DFT results

Ta2NbV3N6 (P-6, No. 174), neutral vanadium on the Ta site (site 2 of 2), pure-element reservoirs, 36-atom supercell by GGA-PBEsol -> formation energy E_f 0.63 eV
Ti4Ru (11-20) surface (R-3m, No. 166), t_film = 6.6 Å by r²SCAN+SOC -> workfunction 4.34 eV
In2AlN2As (100) surface (Imm2, No. 44), t_film = 7.3 Å by GGA-PBEsol -> theoretical VBM–CBM gap 0.82 eV
Sc6Au5Ag, (010) film, about 7 Å thick ({110} on the underlying cubic axes), with Cu for the outermost Au by GGA-PBEsol -> workfunction 3.40 eV
Sr8Ca (I4/mmm), (001) surface, 8.8 Å film by HISS (remark: doubtful: it includes the strain energy of another functional's geometry) -> specific surface energy 0.35 J m-2
Mg3Pt4Zn (I4/mmm, No. 139), neutral Mg on the Zn site (Mg_Zn), pure-element reservoirs, 32-atom supercell by GGA-PBEsol -> formation energy E_f -0.42 eV
TiTa3Mn8 (P3m1, No. 156), neutral vacant Mn site (Va_Mn) (site 1 of 4), pure-element reservoirs, 36-atom supercell by r²SCAN (remark: doubtful: the cells may be in different spin or electronic states, so their differences needn't come from the stated change) -> formation energy E_f 1.95 eV
La2PtPdAsP (Cm, No. 8) by r²SCAN -> atomic volume 21.8 Å^3/atom
TiPt5P (P4/mmm, No. 123), Hf on the Ti site (Hf_Ti), site fraction 1/4 by GGA-PBEsol -> electronic DOS in a window of about ±0.4 eV centered on the Fermi energy 0.566 states/eV per atom
WB2 (R-3m), (11-20) surface, 9.0 Å film by r²SCAN -> average nearest-neighbor distance ⟨dNN⟩ 1.901 Å, height difference between the highest and lowest nuclei in the film 7.694 Å, min. internuclear distance 1.661 Å
FeIrGa (P-62m, No. 189), neutral Ir on the Ga site (Ir_Ga), supercell of 27 atoms by HSE -> electronic DOS in a window of about ±0.4 eV centered on the Fermi energy 0.255 states/eV per atom, DOS spin polarization near EF 8.44 %, net μ_spin per cell 32.1 Bohr magnetons, maximum local spin moment 3.547 Bohr magnetons
NiV2O6 (nickel metavanadate) (Amm2, No. 38) by HSE -> formation energy -2.15 eV atom⁻¹